Computed values

[PBEsol] YSc4AlN6 (space group C2/m): lowest optical phonon frequency at Γ (imaginary shown as negative) = -138.6 cm⁻¹
[PET-OMAD-S (machine-learned potential)] RuPt5Pd4 (space group P4/mmm): lowest optical phonon frequency at Γ (imaginary shown as negative) = 34.64 cm⁻¹
[PBEsol] Sc2Pt4AlSi (space group Amm2): lowest optical phonon frequency at Γ (imaginary shown as negative) = 68.04 cm⁻¹
[PET-MAD-S 1.6 (machine-learned potential)] Pt2Pd4In (space group C2/m): lowest optical phonon frequency at Γ (imaginary shown as negative) = 86.42 cm⁻¹
[PBEsol] Ge5S2Se2Te (space group R3m): lowest optical phonon frequency at Γ (imaginary shown as negative) = 44.91 cm⁻¹
[SevenNet-l3i5 (machine-learned potential)] SrScCuTe3 (space group Cmcm): lowest optical phonon frequency at Γ (imaginary shown as negative) = 29.39 cm⁻¹
[PET-MAD-S 1.6 (machine-learned potential)] LaRhSn3 (space group I4mm): lowest optical phonon frequency at Γ (imaginary shown as negative) = 59.38 cm⁻¹
[SevenNet-0 (machine-learned potential)] SrHfIr2Al (space group I-4m2): lowest optical phonon frequency at Γ (imaginary shown as negative) = 72.71 cm⁻¹
[SevenNet-l3i5 (machine-learned potential)] ordered Mg0.4Cd0.4Zn0.2S (space group Cm): lowest optical phonon frequency at Γ (imaginary shown as negative) = 46.96 cm⁻¹
[rVV10] Zr3S2Se4 (space group C2/m): lowest optical phonon frequency at Γ (imaginary shown as negative) = 54.44 cm⁻¹
[MACE-MPA-0 (machine-learned potential)] LaPtRhGe2 (space group P4/nmm): lowest optical phonon frequency at Γ (imaginary shown as negative) = 57.98 cm⁻¹
[SevenNet-l3i5 (machine-learned potential)] HfIn2 (space group I41/amd): lowest optical phonon frequency at Γ (imaginary shown as negative) = 38.45 cm⁻¹